{"compound": "MnCr2S4", "space_group": "C2/m", "method": "Boltzmann equation in r2SCAN", "r2SCAN BTE coherent share of κ_lat at 300 K [%]": 2.99, "r2SCAN average phonon linewidth-to-frequency ratio at 300 K [%]": 1.6}
{"compound": "huntite-type YGa3(BO3)4", "method": "Boltzmann equation in r2SCAN", "r2SCAN BTE coherent share of κ_lat at 300 K [%]": 10.73, "κph anisotropy ratio (max/min, 300 K, r2SCAN-BTE)": 1.31, "lattice thermal conductivity along the least conductive direction at 300 K (BTE, r2SCAN) [W m-1 K-1]": 4.62, "average relative linewidth ⟨Γ/ω⟩ at 300 K from the r2SCAN phonon Boltzmann equation [%]": 1.84, "average κL at 300 K (BTE, r2SCAN) [W m-1 K-1]": 5.10, "direction-averaged κL (r2SCAN, 300 K, 20 nm grains) [W m-1 K-1]": 3.14}
{"compound": "HgBeS2", "space_group": "I-42d", "method": "Boltzmann equation in r2SCAN", "r2SCAN BTE coherent share of κ_lat at 300 K [%]": 9.57, "κph anisotropy ratio (max/min, 300 K, r2SCAN-BTE)": 1.19, "lattice thermal conductivity along the least conductive direction at 300 K (BTE, r2SCAN) [W m-1 K-1]": 1.80, "average relative linewidth ⟨Γ/ω⟩ at 300 K from the r2SCAN phonon Boltzmann equation [%]": 3.03, "κl,avg at T = 300 K (r²SCAN) [W m-1 K-1]": 2}
{"compound": "Bi3SbTe6", "space_group": "R-3m", "method": "Boltzmann equation in r2SCAN+rVV10", "remark": "relaxed again to a volume 9% larger than its try's", "r2SCAN BTE coherent share of κ_lat at 300 K [%]": 15.28, "κph anisotropy ratio (max/min, 300 K, r2SCAN-BTE)": 2.67, "lattice thermal conductivity along the least conductive direction at 300 K (dispersion-corrected r2SCAN) [W m-1 K-1]": 0.588, "mean relative phonon linewidth at 300 K (dispersion-corrected r2SCAN) [%]": 2.6, "average κL at 300 K (BTE, r2SCAN) [W m-1 K-1]": 1.24, "measured": "Bi1.5Sb0.5Te3 (alloy, R-3m): thermal conductivity = 0.79 W/(m K) (single crystal, in the basal plane, 298 K, lattice part, p-type)"}
{"compound": "ZnBe3Se4", "space_group": "P-43m", "method": "Boltzmann equation in r2SCAN", "r2SCAN BTE coherent share of κ_lat at 300 K [%]": 0.64, "κph anisotropy ratio (max/min, 300 K, r2SCAN-BTE)": 1.00, "lattice thermal conductivity along the least conductive direction at 300 K (BTE, r2SCAN) [W m-1 K-1]": 28.06, "average relative linewidth ⟨Γ/ω⟩ at 300 K from the r2SCAN phonon Boltzmann equation [%]": 0.51, "average κL at 300 K (BTE, r2SCAN) [W m-1 K-1]": 28.06, "direction-averaged κL (r2SCAN, 300 K, 20 nm grains) [W m-1 K-1]": 5.19}
{"compound": "Ag2BeSnTe4", "space_group": "I-42m", "method": "Boltzmann equation in r2SCAN+rVV10", "r2SCAN BTE coherent share of κ_lat at 300 K [%]": 4.18, "average relative linewidth ⟨Γ/ω⟩ at 300 K from the r2SCAN phonon Boltzmann equation [%]": 2.85}
{"compound": "wurtzite-stannite Cu2CdSiSe4", "method": "Boltzmann equation in r2SCAN+rVV10", "r2SCAN BTE coherent share of κ_lat at 300 K [%]": 4.00, "κph anisotropy ratio (max/min, 300 K, r2SCAN-BTE)": 1.46, "lattice thermal conductivity along the least conductive direction at 300 K (BTE, r2SCAN) [W m-1 K-1]": 2.14, "average relative linewidth ⟨Γ/ω⟩ at 300 K from the r2SCAN phonon Boltzmann equation [%]": 3.10, "average κL at 300 K (BTE, r2SCAN) [W m-1 K-1]": 2.77}
{"compound": "InSbO4", "space_group": "P2_1/c", "method": "Boltzmann equation in r2SCAN", "r2SCAN BTE coherent share of κ_lat at 300 K [%]": 1.11, "κph anisotropy ratio (max/min, 300 K, r2SCAN-BTE)": 1.37, "lowest directional κL at 300 K (r2SCAN) [W m-1 K-1]": 19.0, "average relative linewidth ⟨Γ/ω⟩ at 300 K from the r2SCAN phonon Boltzmann equation [%]": 0.93, "average κL at 300 K (BTE, r2SCAN) [W m-1 K-1]": 21.40}
{"compound": "GeAsSe", "space_group": "Pnna", "method": "Boltzmann equation in r2SCAN+rVV10", "r2SCAN BTE coherent share of κ_lat at 300 K [%]": 3.00, "κph anisotropy ratio (max/min, 300 K, r2SCAN-BTE)": 6.57, "lattice thermal conductivity along the least conductive direction at 300 K (BTE, r2SCAN) [W m-1 K-1]": 0.80, "average relative linewidth ⟨Γ/ω⟩ at 300 K from the r2SCAN phonon Boltzmann equation [%]": 0.80, "average κL at 300 K (BTE, r2SCAN) [W m-1 K-1]": 3.62}
{"compound": "Ca3Al2P4", "space_group": "C2/c", "method": "Boltzmann equation in r2SCAN+rVV10", "r2SCAN BTE coherent share of κ_lat at 300 K [%]": 10.71, "maximum-to-minimum directional phonon thermal conductivity ratio at 300 K from vdW-corrected r²SCAN": 1.4, "lattice thermal conductivity along the least conductive direction at 300 K (dispersion-corrected r2SCAN) [W m-1 K-1]": 2.56, "mean relative phonon linewidth at 300 K (dispersion-corrected r2SCAN) [%]": 1.6, "average κL at 300 K (BTE, r2SCAN) [W m-1 K-1]": 3.13}
{"compound": "SrBi2Se4", "space_group": "R-3m", "method": "Boltzmann equation in r2SCAN+rVV10", "r2SCAN BTE coherent share of κ_lat at 300 K [%]": 8.80, "κph anisotropy ratio (max/min, 300 K, r2SCAN-BTE)": 3.38, "lattice thermal conductivity along the least conductive direction at 300 K (BTE, r2SCAN) [W m-1 K-1]": 0.84, "average relative linewidth ⟨Γ/ω⟩ at 300 K from the r2SCAN phonon Boltzmann equation [%]": 2.69, "average κL at 300 K (BTE, r2SCAN) [W m-1 K-1]": 2.18}
{"compound": "LiGdCl4", "space_group": "I4_1/a", "method": "Boltzmann equation in r2SCAN+rVV10", "r2SCAN BTE coherent share of κ_lat at 300 K [%]": 15.08, "average relative linewidth ⟨Γ/ω⟩ at 300 K from the r2SCAN phonon Boltzmann equation [%]": 4.24}
{"compound": "CuAlTeS", "space_group": "Cc", "method": "Boltzmann equation in r2SCAN", "r2SCAN BTE coherent share of κ_lat at 300 K [%]": 1.18, "κph anisotropy ratio (max/min, 300 K, r2SCAN-BTE)": 1.31, "lattice thermal conductivity along the least conductive direction at 300 K (BTE, r2SCAN) [W m-1 K-1]": 6.11, "average relative linewidth ⟨Γ/ω⟩ at 300 K from the r2SCAN phonon Boltzmann equation [%]": 2.21, "κl,avg at T = 300 K (r²SCAN) [W m-1 K-1]": 6.91}
{"compound": "CuZn2AlS4", "space_group": "I-42m", "method": "Boltzmann equation in r2SCAN", "r2SCAN BTE coherent share of κ_lat at 300 K [%]": 1.31, "κph anisotropy ratio (max/min, 300 K, r2SCAN-BTE)": 1.01, "lattice thermal conductivity along the least conductive direction at 300 K (BTE, r2SCAN) [W m-1 K-1]": 12.13, "average relative linewidth ⟨Γ/ω⟩ at 300 K from the r2SCAN phonon Boltzmann equation [%]": 2.39, "κl,avg at T = 300 K (r²SCAN) [W m-1 K-1]": 12.18}
{"compound": "Cu2CdSnTe3Se", "space_group": "Cm", "method": "Boltzmann equation in r2SCAN+rVV10", "r2SCAN BTE coherent share of κ_lat at 300 K [%]": 2.12, "maximum-to-minimum directional phonon thermal conductivity ratio at 300 K from vdW-corrected r²SCAN": 1.22, "lattice thermal conductivity along the least conductive direction at 300 K (dispersion-corrected r2SCAN) [W m-1 K-1]": 3.71, "mean relative phonon linewidth at 300 K (dispersion-corrected r2SCAN) [%]": 2.3, "average κL at 300 K (BTE, r2SCAN) [W m-1 K-1]": 4.22}
{"compound": "Mg2SeS", "space_group": "R3m", "method": "Boltzmann equation in r2SCAN", "r2SCAN BTE coherent share of κ_lat at 300 K [%]": 0.42, "κph anisotropy ratio (max/min, 300 K, r2SCAN-BTE)": 1.49, "lattice thermal conductivity along the least conductive direction at 300 K (BTE, r2SCAN) [W m-1 K-1]": 15.02, "average relative linewidth ⟨Γ/ω⟩ at 300 K from the r2SCAN phonon Boltzmann equation [%]": 0.70, "κl,avg at T = 300 K (r²SCAN) [W m-1 K-1]": 19.9}
{"compound": "SrGa2N2", "space_group": "R-3m", "method": "Boltzmann equation in r2SCAN", "r2SCAN BTE coherent share of κ_lat at 300 K [%]": 1.10, "κph anisotropy ratio (max/min, 300 K, r2SCAN-BTE)": 1.10, "lattice thermal conductivity along the least conductive direction at 300 K (BTE, r2SCAN) [W m-1 K-1]": 14.41, "average relative linewidth ⟨Γ/ω⟩ at 300 K from the r2SCAN phonon Boltzmann equation [%]": 1.79, "average κL at 300 K (BTE, r2SCAN) [W m-1 K-1]": 14.90}
{"compound": "KGaSb4", "space_group": "Pnma", "method": "Boltzmann equation in r2SCAN+rVV10", "r2SCAN BTE coherent share of κ_lat at 300 K [%]": 4.58, "κph anisotropy ratio (max/min, 300 K, r2SCAN-BTE)": 4.58, "lattice thermal conductivity along the least conductive direction at 300 K (BTE, r2SCAN) [W m-1 K-1]": 0.73, "average relative linewidth ⟨Γ/ω⟩ at 300 K from the r2SCAN phonon Boltzmann equation [%]": 1.47, "direction-averaged lattice thermal conductivity κL at 300 K from dispersion-corrected r2SCAN [W m-1 K-1]": 1.6}
{"compound": "CdInSbTe", "space_group": "R3m", "method": "Boltzmann equation in r2SCAN+rVV10", "r2SCAN BTE coherent share of κ_lat at 300 K [%]": 1.05, "κph anisotropy ratio (max/min, 300 K, r2SCAN-BTE)": 1.05, "lattice thermal conductivity along the least conductive direction at 300 K (dispersion-corrected r2SCAN) [W m-1 K-1]": 5.27, "average relative linewidth ⟨Γ/ω⟩ at 300 K from the r2SCAN phonon Boltzmann equation [%]": 1.89, "average κL at 300 K (BTE, r2SCAN) [W m-1 K-1]": 5.45}
{"compound": "Al2TeS2", "space_group": "I4_1md", "method": "Boltzmann equation in r2SCAN", "r2SCAN BTE coherent share of κ_lat at 300 K [%]": 1.88, "κph anisotropy ratio (max/min, 300 K, r2SCAN-BTE)": 1.07, "lattice thermal conductivity along the least conductive direction at 300 K (BTE, r2SCAN) [W m-1 K-1]": 5.01, "average relative linewidth ⟨Γ/ω⟩ at 300 K from the r2SCAN phonon Boltzmann equation [%]": 0.98, "κl,avg at T = 300 K (r²SCAN) [W m-1 K-1]": 5.13}
{"compound": "CaFe2O4-type CaGa2O4", "method": "Boltzmann equation in r2SCAN", "r2SCAN BTE coherent share of κ_lat at 300 K [%]": 8.94, "κph anisotropy ratio (max/min, 300 K, r2SCAN-BTE)": 1.72, "lattice thermal conductivity along the least conductive direction at 300 K (BTE, r2SCAN) [W m-1 K-1]": 6.21, "average relative linewidth ⟨Γ/ω⟩ at 300 K from the r2SCAN phonon Boltzmann equation [%]": 2.15, "κl,avg at T = 300 K (r²SCAN) [W m-1 K-1]": 7.87}
{"compound": "zincblende GeSi", "method": "Boltzmann equation in r2SCAN+rVV10", "r2SCAN BTE coherent share of κ_lat at 300 K [%]": 0.00, "κph anisotropy ratio (max/min, 300 K, r2SCAN-BTE)": 1.00, "lattice thermal conductivity along the least conductive direction at 300 K (BTE, r2SCAN) [W m-1 K-1]": 136.73, "average relative linewidth ⟨Γ/ω⟩ at 300 K from the r2SCAN phonon Boltzmann equation [%]": 0.20, "direction-averaged lattice thermal conductivity κL at 300 K from dispersion-corrected r2SCAN [W m-1 K-1]": 136.73}
{"compound": "Cd3Se2S", "space_group": "Cmc2_1", "method": "Boltzmann equation in r2SCAN+rVV10", "r2SCAN BTE coherent share of κ_lat at 300 K [%]": 2.98, "κph anisotropy ratio (max/min, 300 K, r2SCAN-BTE)": 1.07, "lattice thermal conductivity along the least conductive direction at 300 K (BTE, r2SCAN) [W m-1 K-1]": 4.51, "average relative linewidth ⟨Γ/ω⟩ at 300 K from the r2SCAN phonon Boltzmann equation [%]": 2.35, "average κL at 300 K (BTE, r2SCAN) [W m-1 K-1]": 4.64}
{"compound": "HfSnS3", "space_group": "Pnma", "method": "Boltzmann equation in r2SCAN+rVV10", "r2SCAN BTE coherent share of κ_lat at 300 K [%]": 6.00, "κph anisotropy ratio (max/min, 300 K, r2SCAN-BTE)": 6.28, "lattice thermal conductivity along the least conductive direction at 300 K (BTE, r2SCAN) [W m-1 K-1]": 0.73, "average relative linewidth ⟨Γ/ω⟩ at 300 K from the r2SCAN phonon Boltzmann equation [%]": 2.70, "average κL at 300 K (BTE, r2SCAN) [W m-1 K-1]": 2.09}
{"compound": "Na2ZnSnO4", "space_group": "P2/m", "method": "Boltzmann equation in r2SCAN", "r2SCAN BTE coherent share of κ_lat at 300 K [%]": 6.46, "κph anisotropy ratio (max/min, 300 K, r2SCAN-BTE)": 1.96, "lattice thermal conductivity along the least conductive direction at 300 K (BTE, r2SCAN) [W m-1 K-1]": 3.93, "average relative linewidth ⟨Γ/ω⟩ at 300 K from the r2SCAN phonon Boltzmann equation [%]": 3.19, "average κL at 300 K (BTE, r2SCAN) [W m-1 K-1]": 5.68, "direction-averaged κL (r2SCAN, 300 K, 20 nm grains) [W m-1 K-1]": 3.13}
{"compound": "BaAs2", "space_group": "Pc", "method": "Boltzmann equation in r2SCAN+rVV10", "r2SCAN BTE coherent share of κ_lat at 300 K [%]": 24.85, "κph anisotropy ratio (max/min, 300 K, r2SCAN-BTE)": 1.45, "lattice thermal conductivity along the least conductive direction at 300 K (BTE, r2SCAN) [W m-1 K-1]": 0.51, "average relative linewidth ⟨Γ/ω⟩ at 300 K from the r2SCAN phonon Boltzmann equation [%]": 3.71, "direction-averaged lattice thermal conductivity κL at 300 K from dispersion-corrected r2SCAN [W m-1 K-1]": 0.60}
{"compound": "CsLiZnS2", "space_group": "I-4m2", "method": "Boltzmann equation in r2SCAN+rVV10", "r2SCAN BTE coherent share of κ_lat at 300 K [%]": 1.67, "κph anisotropy ratio (max/min, 300 K, r2SCAN-BTE)": 1.69, "lattice thermal conductivity along the least conductive direction at 300 K (BTE, r2SCAN) [W m-1 K-1]": 2.39, "average relative linewidth ⟨Γ/ω⟩ at 300 K from the r2SCAN phonon Boltzmann equation [%]": 1.65, "average κL at 300 K (BTE, r2SCAN) [W m-1 K-1]": 3.48, "r²SCAN+rVV10 κl,avg at T = 300 K and grain size d = 50 nm [W m-1 K-1]": 1.9}
{"compound": "CaNb2O4", "space_group": "Pbcm", "method": "Boltzmann equation in r2SCAN", "r2SCAN BTE coherent share of κ_lat at 300 K [%]": 1.36, "κph anisotropy ratio (max/min, 300 K, r2SCAN-BTE)": 3.02, "lowest directional κL at 300 K (r2SCAN) [W m-1 K-1]": 11.46, "average relative linewidth ⟨Γ/ω⟩ at 300 K from the r2SCAN phonon Boltzmann equation [%]": 0.55, "average κL at 300 K (BTE, r2SCAN) [W m-1 K-1]": 26.06}
{"compound": "La2SnO5", "space_group": "P2_1/c", "method": "Boltzmann equation in r2SCAN", "r2SCAN BTE coherent share of κ_lat at 300 K [%]": 17.79, "κph anisotropy ratio (max/min, 300 K, r2SCAN-BTE)": 1.48, "lattice thermal conductivity along the least conductive direction at 300 K (BTE, r2SCAN) [W m-1 K-1]": 2.18, "average relative linewidth ⟨Γ/ω⟩ at 300 K from the r2SCAN phonon Boltzmann equation [%]": 2.74, "κl,avg at T = 300 K (r²SCAN) [W m-1 K-1]": 2.72}
{"compound": "Cu2Al2SeS3", "space_group": "C2", "method": "Boltzmann equation in r2SCAN", "r2SCAN BTE coherent share of κ_lat at 300 K [%]": 1.91, "κph anisotropy ratio (max/min, 300 K, r2SCAN-BTE)": 1.10, "lattice thermal conductivity along the least conductive direction at 300 K (BTE, r2SCAN) [W m-1 K-1]": 5.76, "average relative linewidth ⟨Γ/ω⟩ at 300 K from the r2SCAN phonon Boltzmann equation [%]": 2.47, "κl,avg at T = 300 K (r²SCAN) [W m-1 K-1]": 6.08}
{"compound": "Sr2LuRuO6", "space_group": "P21/c", "method": "Boltzmann equation in r2SCAN", "r2SCAN BTE coherent share of κ_lat at 300 K [%]": 11.57, "r2SCAN average phonon linewidth-to-frequency ratio at 300 K [%]": 2.7}
{"compound": "AgZnGaTe3", "space_group": "Cm", "method": "Boltzmann equation in r2SCAN+rVV10", "r2SCAN BTE coherent share of κ_lat at 300 K [%]": 2.00, "κph anisotropy ratio (max/min, 300 K, r2SCAN-BTE)": 1.36, "lattice thermal conductivity along the least conductive direction at 300 K (BTE, r2SCAN) [W m-1 K-1]": 2.55, "average relative linewidth ⟨Γ/ω⟩ at 300 K from the r2SCAN phonon Boltzmann equation [%]": 2.20, "direction-averaged lattice thermal conductivity κL at 300 K from dispersion-corrected r2SCAN [W m-1 K-1]": 2.9}